With r2SCAN, we obtain for a (100)-oriented SrPd₂Ge₂ surface [I4/mmm] (8.7 Å film) (remark: doubtful: it includes the strain energy of another functional's geometry) a specific surface energy of 0.99 J/m2.

Calculations on a (100)-oriented PtNiGeSi surface [Pmn2₁] (7.0 Å film) with MACE-MPA-0 (machine-learned potential) yield a specific surface energy of 1.34 J/m2.

Calculations on a (010)-oriented Te₂As₂S surface [C2/m] (5.8 Å film) with PET-OMat-S+D3(BJ) (machine-learned potential) yield a specific surface energy of 0.46 J/m2.

With PET-OMAD-S (machine-learned potential), we obtain for a (100)-oriented BaLi₂GeS₄ surface [I4̄2m] (16.7 Å film) a specific surface energy of 0.44 J/m2.

With PBE, we obtain for a (112̄0)-oriented SrCuSb surface [P6₃/mmc] (6.7 Å film) (remark: doubtful: it includes the strain energy of another functional's geometry) a specific surface energy of 0.78 J/m2.

Calculations on the (010) face of thenardite (Na₂SO₄) (4.9 Å film) with PBEsol yield a specific surface energy of 0.29 J/m2.

Calculations on the (010) surface of WMoSi4 [Cmmm] (11.7 Å film) with RPBE (remark: doubtful: it includes the strain energy of another functional's geometry) yield a specific surface energy of 2.33 J/m2.

With MEAM (force field), we obtain for the (001) surface of Co2Cu3 [Immm] (12.2 Å film) a specific surface energy of 1.49 J/m2.

With PBEsol, we obtain for a (010)-oriented ordered Sn₀.₅Ge₀.₅O₂ surface [P2₁/c] (7.0 Å film) (remark: doubtful: it includes the strain energy of another functional's geometry) a specific surface energy of 1.10 J/m2.

With LDA, we obtain for a (010)-oriented ordered Zr₀.₅Ti₀.₅Si surface [P2₁/m] (3.7 Å film) a specific surface energy of 2.22 J/m2.

Calculations on a (0001)-oriented Re surface [P6₃/mmc] (11.2 Å film) with PBE yield a specific surface energy of 2.75 J/m2.

With LDA, we obtain for a (110)-oriented Fe₂PtPd surface [Pmmm] (4.3 Å film) (remark: doubtful: it includes the strain energy of another functional's geometry) a specific surface energy of 2.17 J/m2.